At the r2SCAN ΔSCF level, an O atom (of a hydroxyl; neighbours Ga at 1.95 Å (which has 5 O), Zn at 2.03 Å (5 O), In at 2.26 Å (5 O); H at 1.009 Å; 1.01 Å from the defect) at an O vacancy holding two H (charge +2; as one H on metal and a hydroxyl; the missing O was bonded to 2 In, 1 Ga and 1 Zn; nearest metals Ga at 2.0 Å, In at 2.2 Å, Zn at 2.5 Å, In at 2.5 Å and Zn at 3.2 Å) in InGaZnO4 (amorphous) (remark: a learned potential made the glass; without the cell's charged background, about 0.2 eV higher per unit of positive charge) shows a core-level O 1s binding-energy shift (relative to its element's mean in the defect-free film) of 1.37 eV.
According to ωB97M-V//ωB97X-D3(BJ), the fragmentation of gaseous CF2BrI⁺ to CFBrI⁺ and a neutral F atom (remark: not checked against measurements) has a dissociation energy at 0 K of 2.70 eV.